NaYBi (I4/mmm), -4.5% biaxial strain in the (001) plane by PBE -> density of states within about 0.2 eV of the Fermi level 0.582 states/eV per atom, energy relative to the unstrained cell 43.48 meV/atom, mean in-plane stress, positive in tension -5.195 GPa